First-principles data

compound; system; method; remark; absolute height of the 1st of 2 peaks in the oxygen K-edge absorption spectrum [Mb]; maximum cross-section σ_max of O K-edge absorption peak 2 of 2 [Mb]
amorphous InGaZnO₄ (a-InGaZnO₄); O atom (neighbours Ga at 1.83 Å (which has 4 O), In at 2.11 Å (6 O), In at 2.18 Å (5 O)), pristine, quenched model 8, 1 eV broadening, energies calibrated against the measured ZnO peak; r2SCAN with a full core hole; "not checked against measurements; a learned potential made the glass"; 0.91; 0.94